DFT results

Ag1 As1 Ca4 (P2/m, No. 10)
functional: rVV10
average Ca-site bond length (3 nearest neighbors): 2.984 Å